We ran LAK with a full core hole on r2SCAN geometries on an O atom (neighbours Ga at 1.81 Å (which has 4 O), Zn at 1.93 Å (4 O), In at 2.04 Å (5 O)) in low-density a-InGaZnO₄ model with ρ = 5.24 g·cm⁻³ (pristine, quenched model 5, 1 eV broadening, energies calibrated against the measured ZnO peak) (remark: not checked against measurements; a learned potential made the glass) and found that its oxygen K-edge photoabsorption cross section at peak 1 of 4 is 0.98 Mb, its oxygen K-edge photoabsorption cross section at peak 2 of 4 is 0.77 Mb, its maximum cross-section of the 3rd of 4 peaks in the O K-edge absorption spectrum is 0.79 Mb and its O K-edge absorption cross section at the 4th of 4 peaks is 0.71 Mb.
When an O atom (neighbours Ga at 1.83 Å (which has 5 O), Ga at 1.92 Å (5 O), In at 2.16 Å (6 O)) in amorphous oxide of In and Ga in the atomic ratio 1:5 (pristine, quenched model 4, 1 eV broadening, energies calibrated against the measured ZnO peak) is calculated with r2SCAN with half a core hole (remark: not checked against measurements; a learned potential made the glass), the oxygen K-edge photoabsorption cross section at peak 1 of 3 is 1.28 Mb, the oxygen K-edge photoabsorption cross section at peak 2 of 3 is 0.80 Mb and the maximum cross-section of the 3rd of 3 peaks in the O K-edge absorption spectrum is 0.82 Mb.
When an O atom (neighbours Ga at 1.83 Å (which has 4 O), Zn at 2.13 Å (6 O), In at 2.23 Å (5 O), In at 2.29 Å (6 O)) in amorphous In-Ga-Zn-O (In:Ga:Zn = 3:2:1) (pristine, quenched model 5, 1 eV broadening, energies calibrated against the measured ZnO peak) is calculated with LAK with a full core hole on r2SCAN geometries (remark: not checked against measurements; a learned potential made the glass), the oxygen K-edge photoabsorption cross section at peak 1 of 2 is 0.86 Mb and the oxygen K-edge photoabsorption cross section at peak 2 of 2 is 0.98 Mb.